First-principles data

HSE06 predicts that MgTa$_{2}$O$_{6}$ (magnesium tantalate) (space group P312) has an E$_{form}$ of -2.9 eV atom⁻¹.
r²SCAN gives Li$_{2}$CaO$_{2}$ (space group P-3m1) a mean atomic volume of 10 Å3/atom.
r²SCAN predicts that the (11-3) surface of Ba2Pd3PtTl2In2 (space group C2) has a specific surface energy of 0.7 J m⁻².
r²SCAN predicts that Ba2LaSc2O6 (space group I4/mmm) has a mean atomic volume of 16 Å3/atom.
r²SCAN gives the (210) surface of MgZnSnO4 (space group P4122) a specific surface energy of 1.7 J m⁻².
r2SCAN+rVV10 predicts that La$_{3}$SbTe$_{2}$ (space group P-3m1) has a ρ of 6.44 g/cc, an energy relative to competing phases of 7 meV/atom, a cohesive energy of 5.18 eV atom⁻¹ and an electronic density of states at the Fermi level N(E$_{F}$) of 0.53 per eV per atom.
r2SCAN+rVV10 gives KBa$_{4}$Sr$_{3}$Bi$_{3}$Te$_{3}$ (space group R3) a modulus of rigidity (G) of 17 GPa and a Young's modulus E of 42 GPa.
r2SCAN+rVV10 predicts that Na2InGaTe4 (space group I-42m) has an incompressibility of 26 GPa.